formula; space group; method; result
A15 V₃Pt; -; DFT (r2SCAN); "d ln M/d ln V 5.63; B 214 GPa"
EuSn₃I₈; R3̄m, #166; r2SCAN+rVV10; "E above hull 5 meV/atom; crystal binding energy relative to isolated atoms 2.89 eV/atom; ρ_calc 5.10 g/cc; formation energy E_f calculated with spin–orbit coupling (SOC) -0.831 eV/atom"
Mn₂TiF₈; C2/m, #12; hybrid DFT (HSE06); largest sphere-integrated Mn moment magnitude 4.26 μB
Tl₂In₂CrCl₆; C2/m, #12; r2SCAN+U+rVV10; net magnetization 0.0 Bohr magnetons per atom
La₂TiIr₄Si₃; P4̄m2, #115; DFT (r2SCAN); "average La Bader charge 1.57 e; average Ti Bader charge 1.39 e; average Ir Bader charge -1.63 e; average Si Bader charge 0.67 e"
Cs₄V₂O₃S₄; Pnma, #62; r2SCAN+rVV10; "electron m* (∥ b) 3.3 m_e; effective mass of electrons along the crystallographic a axis 15 m_e"
CaZnP₁₄; Pnma, #62; DFT (r2SCAN); ΔE_f -0.3 eV/atom
Y₄W₂Si₃C₃; C2/c, #15; DFT (r2SCAN); C 2p-band center vs. E_F (occupied states) -3.48 eV
Hf₃MoZn₂; Cmmm, #65; DFT (r2SCAN); "plasma energy 2.73 eV; v_F,rms 2.59 ×10⁵ m/s; interconnect figure of merit ρλ 18.5 ×10⁻¹⁶ Ω m²; lowest free-carrier plasma energy 2.24 eV; highest plasma frequency ω_p in any direction 3.07 eV; ρ_0λ along the best axis 14.8 ×10⁻¹⁶ Ω m²"
Ca₃Ni₂Sn₃; C2/m, #12; DFT (r2SCAN); "average Bader volume per Ca atom 14.9 Å^3; average Bader volume per Ni atom 19.4 Å^3; average Bader volume per Sn atom 35.0 Å^3"
Mn₂Pd₅Ga; Pbam, #55; DFT (r2SCAN); "average Bader volume per Mn atom 10.8 Å^3; average Bader volume per Pd atom 16.8 Å^3; average Bader volume per Ga atom 11.9 Å^3"
Rb₃Mn₂GeBr₉; P3̄m1, #164; r2SCAN+U+rVV10; "occupation n_4p per Rb atom 6.0; Rb 4p-band center vs. VBM (occupied states) -10.18 eV; occupation n_3d per Mn atom 5.2; Mn 3d-band center vs. VBM (occupied states) -3.68 eV; occupation n_4s per Ge atom 1.9; Ge 4s-band center vs. VBM (occupied states) -6.16 eV"